gaseous Ti(SH), name: (sulfanyl)titanium; B2GP-PLYP-D3(BJ)//ωB97X-D3(BJ) (remark: not checked against measurements); adiabatic IE 6.63 eV; vertical EA 1.00 eV; electron affinity (adiabatic) 1.06 eV; anion VDE 1.09 eV
W (Im-3m), free-standing 1.27 nm diameter [100] nanowire, 25 atoms per repeat; r2SCAN meta-GGA (remark: this method missed its lab check on elements' work functions); work function Φ 4.24 eV
gas-phase dissociative ionization e⁻ + Fe(CO)4(CNMe) → Fe(CO)3(CNMe) + CO⁺ + 2 e⁻, CNMe: methyl isocyanide; PBE0-D3(BJ)//ωB97X-D3(BJ) (remark: the double hybrid and the other functionals disagree; a ground state's spin is unsure); thermochemical threshold Eth(0 K) 15.58 eV
wurtzite AlN with Zn on 6.25% of the cation sites and compensating vacancies on 2.08% of the N sites, stress-free, one quasi-random Al45Zn3N47 cell; GGA-PBEsol (remark: the same calculation in r2SCAN+rVV10 missed its lab check); piezoelectric coupling coefficient kt^2 8.4 %
quartz (silica) (P3221), Si-site Sn neighboring Si-site B, charge -1, atom: O with 1 B at 1.48 Å and 1 Sn at 1.89 Å, 1.5 Å from the defect; r2SCAN meta-GGA; ground-state partial charge on oxygen from Bader analysis -1.34 e; O Bader charge variation ΔQ with respect to the perfect lattice 0.28 e
initially bare Si0.5Ge0.5(100), with buckled dimers (p(2×2)), after adsorbing 0.8 HF per nm², removal of one surface atom as GeH(g), 1.23 nm² supercell; HSE06//r²SCAN+rVV10 (remark: not checked against measurements; an upper bound; one random arrangement of the alloy); removal energy at the easiest site found, with any ligands taken from the surface 5.44 eV
amorphous oxide with a metal composition of In:Ga:Zn = 3:2:1, In atom (bonded to 6 O; 2.61 Å from the defect) at interstitial H (charge +1; as a hydroxyl; nearest metals Zn at 2.4 Å, Ga at 2.5 Å, In at 2.6 Å, In at 2.9 Å and Ga at 3.0 Å); HSE06 on r²SCAN geometries (remark: such values missed their lab check, which had only other elements; a learned potential made the glass); ¹¹⁵In quadrupole coupling C_Q (eQV_zz/h) -152 MHz
hydrogen-covered 4H-SiC(0001), reaction SiH2(g) + H* → SiH3* (insertion in a surface bond) at a surface Si atom, 0.98 nm² supercell; r²SCAN+rVV10 (remark: a structure isn't fully relaxed); zero-point energy correction to the reaction energy from the separated reactants to the product 0.09 eV
Os2Zr (P63/mmc), geometry optimized at the r²SCAN level; GGA-PBEsol; Fermi velocity averaged over the Fermi surface 2.85 ×10⁵ m/s
monoclinic hafnium oxide (P21/c), interstitial Cu atom neighboring Hf-site Mg, energetically preferred configuration in each charge state; HSE06 hybrid DFT (remark: the supercell may bias an open shell's anisotropy; not checked against measurements); ε(+1/0) − E_VBM at ΔV/V = -1.5% (hydrostatic) 1.137 eV; ε(+1/0) − E_VBM at ΔV/V = +1.5% (hydrostatic) 1.135 eV; (+1/0) charge transition level above the VBM at -2% biaxial strain in the (001) plane 1.184 eV; (+1/0) charge transition level above the VBM at +2% biaxial strain in the (001) plane 1.130 eV; ε(+1/0) − E_VBM under [100] uniaxial stress at -1% strain 1.135 eV; ε(+1/0) − E_VBM under [100] uniaxial stress at +1% strain 1.125 eV
amorphous InGaZnO4 quenched at 270 K/ps, Zn atom (bonded to 5 O; 3.81 Å from the defect) at an O vacancy holding one H (charge +1; as H on metal; the missing O was bonded to 2 In and 2 Ga; nearest metals Ga at 1.8 Å, In at 2.1 Å, Ga at 2.3 Å, In at 2.5 Å and In at 3.6 Å); r2SCAN meta-GGA (remark: such values missed their lab check; a learned potential made the glass); C_Q (e²qQ/h) of ⁶⁷Zn -10.2 MHz; electric field gradient asymmetry parameter 0.74
Ag2LiGe (Fm-3m), single-crystalline, specularity parameter p = 0, average over crystal orientations; r²SCAN + SOC + a Boltzmann size-effect model (remark: not checked against measurements; its bulk resistivity comes from a calculation that missed its lab check; the phonons aren't converged); square-wire resistivity at 295 K and 5 nm linewidth 36.5 uOhm cm; square-wire resistivity at 295 K and 10 nm linewidth 24.8 uOhm cm; square-wire resistivity at 295 K and 20 nm linewidth 19.0 uOhm cm; square-wire resistivity at 295 K and 50 nm linewidth 15.6 uOhm cm
In-Zn-O in the amorphous phase (In:Zn at. ratio 5:1), In atom (with a share of the trapped electrons; neighbours O at 2.05, 2.24, 2.27 and 2.31 Å; nearest metal In at 3.12 Å; 1.84 Å from the defect) at an O vacancy (charge 0; the missing O was bonded to 3 In and 1 Zn; nearest metals In at 1.8 Å, Zn at 2.4 Å, In at 2.6 Å, In at 2.7 Å and In at 3.0 Å); LAK ΔSCF on r²SCAN geometries (remark: not checked against measurements; a learned potential made the glass; it may ionize in a larger cell); In 3d binding energy relative to the average for indium in the defect-free film -0.52 eV
structural model 3 of SiO2 on (001)-oriented Si, Si atom (bonded to 1 O at 1.64 Å and 3 Si at 2.32 to 2.35 Å; 2.9 Å from the defect's centre; 2.4 Å into the Si from the interface) at a regular Si-Si bond with added F (charge +1; 0.6 Å into the Si from the interface) in a stack; HSE06 hybrid DFT (remark: one small model of the interface; the passivant doesn't stay bonded at the defect; the named bond stays whole, and another breaks); silicon partial atomic charge (IAO scheme, ground state) 0.47 e
Cu2O(100) with 5.6 bridging OH/nm² (model of native copper oxide), reaction O-H* + HfCp(OMe)3 → O-Hf(C5H5)(OMe)2* + MeOH (HfCp(OMe)3 = (cyclopentadienyl)trimethoxohafnium), surface cell area 1.43 nm²; HSE06-D3(BJ)//r²SCAN+rVV10 (remark: r2SCAN+rVV10 missed its lab check on barriers); activation barrier from the adsorbed state 0.20 eV; TS energy relative to separated reactants -1.11 eV
I* + SiH4* → HI* + SiH3* on Si-terminated Mo3Si(110); harmonic transition-state theory on r²SCAN+rVV10//rev-vdW-DF2 (remark: the same calculation in rev-vdW-DF2 missed its lab check on barriers); 200 °C forward rate constant per site at unit coverages, log10(k/s⁻¹) -3.9; 300 °C forward rate constant per site at unit coverages, log10(k/s⁻¹) -0.7; 400 °C forward rate constant per site at unit coverages, log10(k/s⁻¹) 1.6; log10 kb (s⁻¹ per site, unit coverages) at 300 °C 7.8